DD-PBE0 on HSE06 geometries gives the complex formed by a germanium vacancy and a silicon-on-germanium substitution (V_Ge–Si_Ge) in rutile GeO2 (space group P42/mnm) (q = -2, S = 1, approximate C1 symmetry) a net spin on all the Ge atoms of -0.03 electrons, a net spin on all the O atoms of 2.04 electrons and a net spin on all the Si atoms of -0.01 electrons.
HSE06 hybrid DFT predicts that Ge on Y's site next to interstitial H in cubic Y2O3 (space group Ia-3) (charge -1, spin 1/2, on the Y site with 6 O at a mean 2.28 Å, about C1 symmetry) (remark: this charge is never the stable one) has a net spin on all the Ge atoms of 0.45 electrons, a net spin on all the H atoms of 0.14 electrons, a net spin on all the O atoms of 0.28 electrons and a net spin on all the Y atoms of 0.12 electrons.